Crystal, Space group, Theory, CBM effective mass [m0]
K3IO, Pm-3m, GLLB-SC, 0.41